formula	symmetry	system	functional	remark	result
sapphire (aluminium oxide)	-	nearest-neighbor v_Al–H_i pair, charge -1, spin 1/2, about C1 symmetry	r²SCAN on HSE06 geometries	-	spin population summed over all Al atoms -0.01 electrons; spin population summed over all H atoms 0.00 electrons; spin population summed over all O atoms 1.01 electrons
wurtzite AlN	P63mc	C on N's site, charge +2, spin 1/2, about Cs symmetry	r²SCAN on HSE06 geometries	this charge is never the stable one; the ground state is unsure	spin population summed over all Al atoms 0.14 electrons; spin population summed over all C atoms 0.60 electrons; spin population summed over all N atoms 0.26 electrons